First-principles data

formula; space group; case; theory; remark; result
gaseous Co(CO)(NO)(N2)⁺; -; doublet, cation of: carbonyl(dinitrogen)(nitrosyl)cobalt; ωB97X-D3(BJ); -; "Co partial atomic charge (Hirshfeld) 0.38 e; Hirshfeld charge on the CO ligand 0.21 e; Hirshfeld charge on the nitrosyl ligand 0.21 e; Hirshfeld charge on the dinitrogen ligand 0.21 e; Hirshfeld spin density on Co 1.81; Hirshfeld spin population of the CO ligand 0.00"
amorphous Al2O3 with a surface F density of 7.2 nm⁻²; -; reaction F* + MoOCl4 → Cl* + MoOFCl3, in-plane cell area 1.11 nm², pressure of the gas 10 Pa; transition-state theory on r²SCAN+rVV10; "this method missed its lab check on sticking probabilities; a lower path may exist; includes a rearrangement of the surface; one patch of a glass that a learned potential made; the slab has a lower form"; "lg(r_net / s⁻¹) per site, competing pathways excluded, T = 150 °C 0.2; lg(r_net / s⁻¹) per site, competing pathways excluded, T = 250 °C 0.5; lg(r_net / s⁻¹) per site, competing pathways excluded, T = 350 °C 0.2; lg(r_net / s⁻¹) per site, competing pathways excluded, T = 450 °C 0.0"
α-cristobalite SiO2(101) at a hydroxyl coverage of 4.9 nm⁻² (one OH per silanol Si); -; reaction O-H* + SiH3(NSi2H6) → O-SiH2(NSi2H6)* + H2 (first ligand exchange), 1.63 nm² surface cell; HSE06-D3(BJ)//r²SCAN+rVV10 with a ωB97M-V cluster correction; "not checked against measurements; includes a rearrangement after desorption"; volatile by-product desorption energy -0.13 eV
amorphous In-Ga-Zn oxide (In:Ga:Zn = 4:1:1); -; "H atom (of a hydroxyl; nearest O at 1.023 and 1.48 Å; its O has Zn at 2.04 Å (which has 4 O), In at 2.15 Å (6 O), In at 2.18 Å (6 O)) at interstitial H (charge -1; as a hydroxyl; nearest metals In at 2.4 Å, Zn at 2.6 Å, In at 2.8 Å, In at 2.8 Å and In at 3.1 Å)"; r²SCAN; "such values missed their lab check, which had only other elements; a learned potential made the glass; metals trap two of the electrons, and in HSE06 such forms are almost never as stable as charge +1; includes a lasting rearrangement of the glass"; "quadrupolar coupling C_Q(²H) 0.151 MHz; electric field gradient asymmetry parameter 0.05"
AlCu3; Pmmn, no. 59; Cu self-interstitial, true (non-split) interstitial in an open site, lowest found of this kind, a shorter than b; r²SCAN; -; "defect relaxation volume (128-site supercell) 21.6 Å3; Bader charge of the Cu interstitial -0.84 e"
B-doped wurtzite Al0.67Sc0.33N with B on 16.7% of cation sites; -; (0001)-oriented film at +3% biaxial strain, single Al24Sc16B8N48 special quasirandom structure; r²SCAN+rVV10; -; "effective CN of Al 3.9; average bond distance of Al to its bonded neighbors 1.913 Å; effective CN of Sc 4.3; average bond distance of Sc to its bonded neighbors 2.127 Å; effective CN of B 2.9; average bond distance of B to its bonded neighbors 1.507 Å"
non-crystalline In-Zn oxide of metal composition In:Zn = 5:1; -; "In atom (neighbours O at 2.01, 2.11, 2.12, 2.14 and 2.21 Å; nearest metal In at 3.15 Å; 5.15 Å from the defect) at an O vacancy (charge +1; the missing O was bonded to 1 In and 2 Zn; nearest metals Zn at 1.8 Å, In at 2.0 Å, Zn at 2.3 Å, In at 3.1 Å and In at 3.6 Å)"; r²SCAN; "not checked against measurements; a learned potential made the glass; it may ionize in a larger cell; this method's Ga and In couplings were 30 to 70% too small in two measured radicals; the isotropic part lacks core polarization; this form is never the stable one in HSE06"; "¹¹⁵In isotropic hyperfine coupling constant 62.3 MHz; smallest-magnitude eigenvalue of the In-115 hyperfine matrix 59.6 MHz; intermediate-magnitude principal value of the ¹¹⁵In hyperfine tensor 60.1 MHz; ¹¹⁵In hyperfine interaction along the principal axis of strongest coupling 67.2 MHz"
4H-silicon carbide; P63mc, no. 186; complex of a H interstitial defect and a Si-on-C antisite defect, 4H, q = +1, Cs symmetry; PBEsol at r²SCAN's lattice; -; length of the shortest H–Si bond at the defect center 1.507 Å
clean (100) surface of TiN; -; inhibitor layer of 1,2-ethanedithiol (bound by ethanedithiol → C2H5S2* + ½ H2), 1.78 nm² surface unit cell; optB88-vdW//r²SCAN+rVV10; r2SCAN+rVV10 missed its lab check on layers' densities and losses; "ΔE_rxn per added molecule, 0 → 0.6 nm⁻² -1.90 eV; ΔE_rxn per added molecule, 0.6 → 1.1 nm⁻² -2.10 eV; ΔE_rxn per added molecule, 1.1 → 1.7 nm⁻² -1.98 eV; ΔE_rxn per added molecule, 1.7 → 2.2 nm⁻² -2.16 eV; ΔE_rxn per added molecule, 2.2 → 2.8 nm⁻² -2.12 eV; ΔE_rxn per added molecule, 2.8 → 3.4 nm⁻² -1.62 eV"
non-crystalline In–Ga–Zn oxide with [In]:[Ga]:[Zn] = 5:1:6; -; "In atom (neighbours O at 2.05, 2.12, 2.17, 2.17 and 2.20 Å; nearest metal Zn at 2.96 Å; 2.46 Å from the defect) at an O vacancy (charge +2; the missing O was bonded to 3 In; nearest metals In at 2.3 Å, In at 2.5 Å, In at 3.0 Å, In at 3.2 Å and In at 3.3 Å)"; LAK ΔSCF on r²SCAN geometries; "not checked against measurements; a learned potential made the glass; includes a lasting rearrangement of the glass; without the cell's charged background, about 0.2 eV higher per unit of positive charge"; EB(In 3d) − ⟨EB(In 3d, defect-free film)⟩ 0.31 eV
Ta2N; P-3m1; randomly placed H atoms on N sites, 12.1 per 100 lattice sites, or 36% of the N sites, atoms at rest, averaged over directions; r²SCAN + Kubo-Greenwood on PBEsol geometries; "not checked against measurements; a cell changed shape, which a film might not allow"; "ρ_res 129 μΩ cm; ρ_res/c (c = defect concentration) 11 μΩ cm per % of sites"
unsupported orthorhombic SnO2(100) film (α-PbO2 type, Pbcn, 6 cation layers); -; clean slab, indexed to a 4.7 × 5.7 × 5.2 Å bulk cell; r²SCAN+rVV10; "not checked against measurements; the k-mesh can miss a band edge"; "IP (average of both sides) 8.29 eV; electron affinity χ (two-surface average) 6.61 eV; computed bandgap (counting any surface states) 1.68 eV"
clean Mo(110); -; "reaction MoO2Cl2 → MoO2Cl* + Cl* at a full inhibitor layer of C6H6 (bound by C6H6 → C6H5* + ½ H2; 2.6 per nm²), in-plane cell area 1.54 nm², pressure of the gas 10 Pa"; transition-state theory on optB88-vdW//r²SCAN+rVV10; "not checked against measurements; from a constrained structure, not a true saddle; the inhibitors move aside, over an unknown barrier; the rate leaves out the wait in a deeper state, so may be far too fast; the top may be a constrained point on the way into the layer; with estimated vibrations"; "lg(r_net / s⁻¹) per site, competing pathways excluded, T = 250 °C 4.2; lg(r_net / s⁻¹) per site, competing pathways excluded, T = 400 °C 4.1; lg(r_net / s⁻¹) per site, competing pathways excluded, T = 550 °C 2.5"
(111) surface of germanium with every outermost atom terminated by a single hydrogen atom; -; etch step (*Ge)3GeH + HF(g) + NH3(g) → (*Ge)3GeF + H2(g) + NH3(g) (HF replacing H, with NH3 as the proton's relay), 1.25 nm² supercell; rev-vdW-DF2//r²SCAN+rVV10; r2SCAN+rVV10 missed its lab check on barriers; "activation energy from the adsorbed state 1.14 eV; transition state energy ETS referenced to the free reactants 0.30 eV; reverse barrier from the adsorbed products 0.98 eV"
interstitial H near the interface of amorphous HfO2 on amorphous InGaZn4O7; -; 5.8 Å into the amorphous HfO2 from interface 2, bonded to 1 O at charge +1, bonded to 2 Hf at charge -1; HSE; "one site in one model; one charge is only metastable; its depth differs with its charge; this method missed its lab check; includes rebonding"; "vertical trap level ET − EV(a-InGaZn4O7) for charge 0 → +1 0.30 eV; reorganization energy in the final charge state, q = 0 → +1 5.69 eV; configuration-coordinate difference ΔQ between the +1 and 0 charge states 20.7 amu^½ Å"
a-InGaZnO4 obtained at a quenching rate of 3 K ps⁻¹; -; O atom (bonded to 1 In, 2 Ga and 1 Zn at 1.89 to 2.45 Å), pristine, quenched model 4; LAK on r²SCAN geometries; "such values missed their lab check; a learned potential made the glass"; C_Q(¹⁷O) 2.94 MHz
clean Ir(111); -; "C atom (bonded to 3 H and Ga; C-Ga 2.00 Å) of intact adsorbed GaMe3, adsorbate coverage of 0.98 per nm²"; r²SCAN+rVV10; at best metastable, as a reacted form is lower; "min. C-H bond distance 1.09 Å; length of the longest carbon–hydrogen bond 1.13 Å; z coordinate relative to the highest non-hydrogen atom of the slab without adsorbate 2.7 Å"
dipolar dissociation (DD) channel e⁻ + WHCl4 → H⁻ + [WCl4]⁺ + e⁻ (gas phase); -; -; B2GP-PLYP-D3(BJ)//ωB97X-D3(BJ); not checked against measurements; Eth (thermochemical, 0 K) 9.35 eV
gaseous SeOF2; -; name: difluorooxoselenium; CCSD(T)//ωB97X-D3(BJ); not checked against measurements; "ionisation energy (vertical) 12.39 eV; adiabatic IE 11.96 eV; EA_v -0.05 eV; negative-ion vertical detachment energy 3.58 eV"
amorphous InGa3Zn2O8 capped with amorphous Al2O3; -; "Al atom (bonded to 4 O at 1.74 to 1.81 Å; 1.4 Å into the amorphous Al2O3 from the interface) in a stack"; HSE; one small model of the interface; q_IAO(Al) in the ground state 1.32 e
non-crystalline In-Ga oxide of metal composition In:Ga = 3:1; -; "Ga atom (neighbours O at 1.86, 1.91 and 1.97 Å; H at 1.54 Å; nearest metal In at 3.15 Å; 1.54 Å from the defect) at interstitial H (charge -1; as H on metal; nearest metals Ga at 1.5 Å, Ga at 3.0 Å, In at 3.0 Å, Ga at 3.1 Å and Ga at 3.2 Å)"; r²SCAN; "not checked against measurements; a learned potential made the glass; usually not the lowest form at this charge; without the cell's charged background, about 0.2 eV higher per unit of positive charge; with the core hole its sign may differ"; "initial-state gallium 1s core-electron binding energy minus its mean value in the film without defects -0.11 eV; initial-state Ga 1s core-level binding energy shift relative to the same atom in the defect-free structure -0.45 eV"
reaction AlH(MeCp)* → Al(MeCp)* + H* on Al/Sc-terminated Al3Sc(111); -; -; harmonic transition-state theory on RPBE//rev-vdW-DF2; -; "log10 of the forward rate coefficient in s⁻¹ at 200 °C 11.2; log10 of the forward rate coefficient in s⁻¹ at 300 °C 11.6; log10 of the forward rate coefficient in s⁻¹ at 400 °C 11.8; log10(k_rev/s⁻¹) at 300 °C, per site at unit coverages 8.9"
N on O's site in amorphous Ga-Zn oxide (Ga:Zn = 1:5); -; mean over sites; r²SCAN; "a learned potential made the glass; not checked against measurements, and a related check on crystals missed; the RPA puts such levels lower in energy"; trap depth Ec − Et (1−/1+) 0.85 eV
ferroelectric orthorhombic (Pca2_1) Hf0.5Zr0.5O2 with 1.56% uncompensated oxygen vacancies (per O site); -; (001) film, -2% biaxial strain, Hf16Zr16O63 SQS cell, homogeneous polarization switching via Pbcm with O crossing the cation planes; r²SCAN; not checked against measurements; "energy barrier to polarisation reversal, ΔEb 135.3 meV per formula unit; relative energy of the reversed state (initial state = 0, dopants not redistributed) 0.0 meV per formula unit; spontaneous polarization Ps (half the switched charge along c) 66.2 μC cm⁻²"
the reaction SiH4* → SiH3* + H* on Si-terminated Mo3Si(110); -; -; harmonic transition-state theory on r²SCAN+rVV10//rev-vdW-DF2; the same calculation in rev-vdW-DF2 missed its lab check on barriers; "log10 of the forward rate coefficient in s⁻¹ at 200 °C 11.3; log10 of the forward rate coefficient in s⁻¹ at 300 °C 11.7; log10 of the forward rate coefficient in s⁻¹ at 400 °C 12.0; log10(k_rev/s⁻¹) at 300 °C, per site at unit coverages 11.8; common logarithm of the reaction probability per molecule striking the surface from the gas at 300 °C 0.0"
initial complex formed by MoCl4 and SiH2Cl2 en route to Mo(SiHCl2)Cl3 and HCl via gas-phase silylation; -; S = 1; ωB97X-D3(BJ); -; "r_H–Cl (bond formed during the reaction) 3.11 Å; MBO(H–Cl) for the bond formed during the reaction 0.00"
Cu4 cluster adsorbed on monolayer WS2; -; adsorption only, no surface reaction; HSE06+D3(BJ)//r²SCAN+rVV10; the same calculation in r2SCAN+rVV10 missed its lab check; energy of the heaped or upright form less the flat-lying form 0.04 eV
In2O3 in the amorphous state; -; O atom (bonded to 3 In at 2.06 to 2.17 Å), pristine, quenched model 3; r²SCAN; "such values missed their lab check; a learned potential made the glass"; "C_Q(¹⁷O) 2.56 MHz; electric field gradient asymmetry parameter 0.70"
gaseous Si(CF3)2; -; name: bis(trifluoromethyl)silicon; ωB97M-V//ωB97X-D3(BJ); -; "E(cation, rearranged minimum) − E(cation, neutral geometry) -2.60 eV; energy change on structural relaxation of the anion after vertical electron attachment -0.31 eV"
gas-phase dissociation GeMe3Br → GeMe3 + Br; -; -; PBE0-D3(BJ)//ωB97X-D3(BJ); not checked against measurements; bond dissociation energy at 0 K 3.87 eV
α-phase PdCl2(110); -; reaction Pd* + 2 Cl* + CO(g) → Pd vacancy + PdCl2(CO)(g) at a top Pd atom (originally bonded to 4 Cl), surface unit cell of 1.55 nm²; HSE06-D3(BJ)//r²SCAN+rVV10; not checked against measurements; energy change of the overall reaction per etched atom 3.89 eV
the reaction RhCl3* → RhCl2* + Cl* on Rh(111); -; -; optB88-vdW//rev-vdW-DF2; "the same calculation in rev-vdW-DF2 missed its lab check; it probably has a faster way to split; the saddle is mainly another motion than the bond's breaking"; "energy barrier for the surface reaction from the adsorbed initial state 0.37 eV; transition-state energy referenced to the vapour-phase reactant -4.51 eV"